Relaxed structures from a DFT study of these cases:
- cleavage on the (100) plane of WSi2 (I4/mmm); C11b structure
- the (100) surface of WSi2 (I4/mmm); C11b structure

They can include metastable forms, forms that only their symmetry keeps from distorting, and reference structures, such as a clean host or a free molecule. Many lattices were held, and may come from another functional. Learned potentials proposed many of the starting structures, and made any amorphous part.

A slab (20 Si and 10 W atoms), relaxed in r2SCAN with the first 9 atoms held:
30
Lattice="3.2106 0 0 0 7.8003 0 0 0 28.6" pbc="T T F"
Si 1.604 1.288 12.671
W 1.604 3.9 12.671
Si 1.604 6.512 12.671
W 3.21 0 14.277
Si 3.21 2.612 14.277
Si 3.21 5.188 14.277
Si 1.604 1.288 15.882
W 1.604 3.9 15.882
Si 1.604 6.512 15.882
Si 3.21 7.573 6.557
W 1.604 1.566 7.304
W 1.604 5.828 7.313
Si 3.21 3.725 7.412
Si 3.21 1.53 9.163
Si 1.604 7.239 9.278
W 1.604 3.822 9.403
Si 3.21 5.249 10.924
W 3.21 0.005 11.186
Si 3.21 2.611 11.21
W 3.21 0 17.461
Si 3.21 2.592 17.483
Si 3.21 5.206 17.47
W 1.604 3.903 19.062
Si 1.604 6.513 19.087
Si 1.604 1.301 19.176
Si 3.21 2.643 20.646
Si 3.21 5.235 20.564
W 3.21 7.775 20.632
Si 3.21 1.635 22.759
Si 1.604 7.559 22.757
